Ta (Im-3m), free-standing 0.66 nm thick (100) film, 4 atomic layers | RPBE on rescaled r2SCAN geometries (remark: this method missed its lab check on elements' work functions) | WF: 3.71 eV
an O vacancy holding two H in amorphous InGaZnO4 (cooled at 3 K/ps) | HSE06 (relaxed in HSE06) (remark: a learned potential made the glass; not checked against measurements) | σ over sites of the H insertion energy per atom, from H₂ gas into the vacancy, empty charge state 0, filled charge state 0, EF = CBM: 0.24 eV | σ over sites of the H insertion energy per atom, from H₂ gas into the vacancy, empty charge state +2, filled charge state 0, EF = CBM: 0.41 eV
gas-phase ion-pair formation e⁻ + SiH2=NH → SiH2N⁺ (rearranged) + H⁻ + e⁻, parent molecule: silanimine | ωB97M-V//ωB97X-D3(BJ) (remark: not checked against measurements) | minimum energy thermochemically required for the reaction at 0 K: 10.94 eV
bare TiN(100), WCl5 adsorbed on a full inhibitor layer of aniline (bound by aniline → C6H6N* + ½ H2; 4.5 per nm²), less one molecule per cell,, 1.78 nm² cell, gas at 10 Pa | transition-state theory on optB88-vdW//r2SCAN+rVV10 (remark: not checked against measurements; the adsorbed precursor is ionized, so this holds only at about one per cell; with estimated vibrations) | log10 of the fractional coverage of physisorbed or chemisorbed intact molecules in equilibrium with the gas at 400 °C, not counting reactions: -5.7